First-principles data

wurtzite AlN in P63mc, Be on Al's site next to Hf on Al's site, charge +1, C1 symmetry, atom: the defect's Be, with 3 N as neighbours by r2SCAN meta-GGA → on-site force constant along the stiffest axis (all other atoms fixed) 15.5 eV/Å², middle eigenvalue of the on-site force-constant matrix with all other atoms held fixed 13.2 eV/Å², smallest eigenvalue of the on-site force-constant matrix with all other atoms held fixed 6.69 eV/Å²
Si0.5Ge0.5(100)-(2×1):H with one H per dimer atom, C atom (in C6H18N3Zr; bonded to 3 H and N; one of 6 alike) of the adsorbed product of the step Si-H* + Zr(NMe2)4 → Si-Zr(NMe2)3* + HNMe2, θ = 0.82 nm⁻² by HSE06 ΔSCF on r²SCAN+rVV10 geometries (remark: not checked against measurements; one random arrangement of the alloy; the product may have lower forms) → C 1s CLS relative to gas-phase Zr(NMe2)4 reference (C bonded to 3 H and N, mean over 8 atoms) -0.03 eV
P-4m2 Si3Ge with 1.9×10²⁰ B atoms/cm³ occupying 0.521% of the Si positions, ordered alloy, supercell with periodic neutral dopants, site neighbouring 4 Si, lattice constants from r2SCAN for the undoped host, -42m site, no spin-orbit by r2SCAN meta-GGA (remark: the same calculation in HSE06 missed its lab check; another form is close in energy, and other methods may prefer it) → calculated change in the gap between the host-like VBM and CBM on doping -0.018 eV
nitrogen substituting for oxygen near the interface of amorphous Al2O3 on amorphous InGaZn4O7, layer: amorphous Al2O3, distance from interface 1: 0.8 Å, bonded atoms: 2 Al + 1 Zn by r2SCAN meta-GGA (remark: one site in one model; the same calculation in HSE06 missed its lab check) → effective correlation energy U_eff at charge state 0 2.00 eV
β-Ga2O3, In_Ga-V_Ga complex, charge -2, spin 1/2, on the Ga site with 4 O at a mean 1.84 Å and the Ga site with 6 O at a mean 2.00 Å, about Cs symmetry, nucleus: Ga with 6 O at 1.87 to 2.19 Å, part of the defect, 6.53 Å from the atom with the most spin by DD-PBE0 on HSE06 geometries (remark: the isotropic part lacks core polarization) → gallium-69 contact hyperfine constant -0.57 MHz, ⁶⁹Ga anisotropic hyperfine parameter b (A∥ = a + 2b) 0.07 MHz
bare Ag(111) substrate, ordered monolayer of the amine C4H11N (R-NH2 → RNH2*, R = butyl) by optB88-vdW on rev-vdW-DF2 geometries (remark: this kind of calculation missed its lab check; at one density or more, not every molecule is bonded to the surface) → most stable coverage by energy per molecule (among 3.97, 4.63 and 5.56) 5.56 molecules/nm²
nitrogen substituting for oxygen near the interface of amorphous Al2O3 on amorphous InGaZnO4, 0.6 Å into the amorphous InGaZnO4 from interface 2, at a site bonded to 1 Al + 1 Ga + 1 In, Fermi level at the VBM of amorphous InGaZnO4, against N2 molecules and O2 molecules by HISS (remark: one site in one model; not checked against measurements) → defect formation energy in charge state 0 4.94 eV, defect formation energy in charge state -1 7.85 eV
Al3Sc in Pm-3m, Mg solute atom at an Al lattice site, coherent TB on (111),, mirror-type twin boundary, with respect to the same species on its bulk site by r²SCAN (VASP) (remark: not checked against measurements; the reference site may not be converged) → E_site at d = 0.0 Å from the fault center (neighbors: 8 Al, 4 Sc) 0.040 eV, E_site at d = 2.3 Å from the fault center (neighbors: 8 Al, 4 Sc) 0.014 eV, E_site at d = 4.7 Å from the fault center (neighbors: 8 Al, 4 Sc) 0.013 eV
clean (111)B surface of InAs with 2×2 reconstruction, reaction Sb(CH3)3(g) → Sb(CH3)2* + CH3* (dissociative adsorption) at two atoms of one trimer (bare As and bare As), cell cross-section 1.92 nm² parallel to the surface by transition-state theory on rev-vdW-DF2//r²SCAN+rVV10 (remark: r2SCAN+rVV10 missed its lab check on barriers) → log₁₀ of the rate of crossing the barrier from the gas, per free site, in s⁻¹, at p = 1 Torr and T = 400 °C -11.5, log₁₀ of the rate of crossing the barrier from the gas, per free site, in s⁻¹, at p = 1 Torr and T = 550 °C -8.6, log₁₀ of the rate of crossing the barrier from the gas, per free site, in s⁻¹, at p = 1 Torr and T = 700 °C -6.6, log₁₀ of the first-order rate constant for reaction from the adsorbed state, in s⁻¹, at 400 °C -3.4, log₁₀ of the first-order rate constant for reaction from the adsorbed state, in s⁻¹, at 550 °C 0.0, log₁₀ of the first-order rate constant for reaction from the adsorbed state, in s⁻¹, at 700 °C 2.3
amorphous InGaO_x (In/Ga = 1/2), O atom (bonded to 2 In and 1 Ga; 3.76 Å from the defect) at interstitial H (charge -1; as H on metal; nearest metals Ga at 1.8 Å, In at 2.1 Å, In at 2.4 Å, In at 3.3 Å and Ga at 3.5 Å) by HSE06 on r²SCAN geometries (remark: such values missed their lab check; a learned potential made the glass; usually not the lowest form at this charge; includes a lasting rearrangement of the glass) → ¹⁷O quadrupolar coupling constant C_Q 5.39 MHz
monoclinic ZrO2 in P21/c, C on O's site next to Ti on Zr's site, charge +1, spin 1/2, on the O site with 3 Zr at a mean 2.09 Å, about C1 symmetry, nucleus: Zr with 7 O at 2.03 to 2.38 Å, 3.16 Å from the atom with the most spin by PBEsol on HSE06 geometries (remark: hardly checked against measurements for such a metal; this charge is never the stable one; the isotropic part lacks core polarization) → ⁹¹Zr anisotropic hyperfine coupling constant b (A∥ = a + 2b) -2.82 MHz
amorphous InZnO_x (In/Zn = 5/1), In atom (bonded to 5 O at 2.07 to 2.20 Å), non-defective cell, melt-quench realization 5 by HSE06 on r²SCAN geometries (remark: such values missed their lab check, which had only other elements; a learned potential made the glass) → ¹¹⁵In nuclear quadrupole coupling constant (C_Q) 127 MHz